Formula	Symmetry	Case	Method	Remark	Engineering shear strain at the peak stress [%]
TiO2	P4_2/mnm	rutile-type, [001] shear of (110) planes, otherwise stress-free	r2SCAN	not checked against measurements; in r2SCAN an instability sets in before the peak	24.5
ZrO2	P21/c	baddeleyite structure, axes a < b < c, β = 99°, in shear on (011) along [100], other stresses relaxed	PBEsol	not checked against measurements; the functionals may not fail in the same way; the crystal gives way abruptly	15.8
Mo3Al	Pm-3n	Cr3Si structure, sheared on the (011) plane in the [100] direction, all other stresses zero	RPBE	not checked against measurements	31.5
Al3Sc	Pm-3m	AuCu₃-type structure, shear strain on (110) in [001], with all other stresses allowed to relax	RPBE	not checked against measurements; in r2SCAN an instability sets in before the peak	35
BP	F-43m	fully relaxed (111)[1-10] shear deformation	RPBE	not checked against measurements	31.5
ZrAl3	I4/mmm	D0_23, relaxed (010)[100] shear	r2SCAN	not checked against measurements	28
AlN	F-43m	fully relaxed (111)[-1-12] shear deformation	PBEsol	not checked against measurements; in r2SCAN an instability sets in before the peak	35
CdTe	F-43m	fully relaxed (001)[100] shear deformation	r2SCAN	not checked against measurements	26.9